Calculated properties

| Compound | Symmetry | System | Functional | Remark | Total spin magnetic moment of the cell [μB] | Maximum local spin moment [μB] |
|---|---|---|---|---|---|---|
| La2Se2HF | P-6m2 | neutral La vacancy (next to 3 F), 24-atom cell | M06-SX | doubtful | 3 | 0.271 |
| orthorhombic SrHfO3 | Pnma, no. 62 | point defect Mg_Hf, 1/8 substitution | PBEsol | - | 2 | 0.224 |